Computed values

[ωB97M-V/SMD//B3LYP-D4] hydrolysis of the Si-Si bond in SiH₂(OH)-SiH₃ (a cluster model of silicon) in aqueous solution, microsolvated by 3 additional waters, in pure water, direct adduct-free channel (remark: this method missed its lab check): gas-phase electronic contribution to ΔG‡ at 25 °C = 147.2 kJ/mol, solvation contribution to the Gibbs free energy of activation (implicit solvent, 25 °C) = -86.8 kJ/mol, ZPE correction to the activation free energy at 25 °C = 2.6 kJ/mol, thermal correction to ΔH‡ at 25 °C (ZPE not included) = -0.6 kJ/mol, entropic contribution (−TΔS‡) to the Gibbs free energy of activation at 25 °C = 39.4 kJ/mol
[r2SCAN-D4//PBE0-D3(BJ)] gas-phase reaction Sr(dmae)2 → Sr(dmae) + dmae, dmae: 2-dimethylaminoethoxo (remark: not checked against measurements): bond-breaking enthalpy at 298 K = 388.8 kJ/mol
[r2SCAN+rVV10] clean (111) surface of copper, surface Cu atom (bonded to 9 Cu, and to Cl of the adsorbate; 0.1 Å above the adsorbate-free surface's top heavy atom) beside intact adsorbed SiMe3Cl, 1.14 nm⁻² coverage: min. Cu-Cu bond distance = 2.53 Å, largest bond length d(Cu–Cu) = 2.54 Å, Cu–Cl(ads) bond length = 2.64 Å
[optB88-vdW//rev-vdW-DF2] ALD surface step Al(N(CH₃)₂)Cl₂* → AlCl₂* + N(CH₃)₂* on the Al/Co-terminated CoAl(110) slab (remark: the same calculation in rev-vdW-DF2 missed its lab check): energy barrier for the surface reaction from the adsorbed initial state = 0.57 eV, ETS relative to the gas-phase reactant = -1.77 eV